| compound | space group | functional | remark | saturation current density [A/cm²] |
|---|---|---|---|---|
| ScInS2 | P63/mmc | a photodiode's simulation (drift-diffusion, with HSE06's gap and carriers and r2SCAN's spectrum) | for evenly absorbed light, since the calculation absorbs none | 10567.8 |
| zinc-blende AlP | F-43m | a photodiode's simulation (drift-diffusion, with HSE06's gap and AMSET on r2SCAN's bands) | for evenly absorbed light, since the calculation absorbs none | 6639.8 |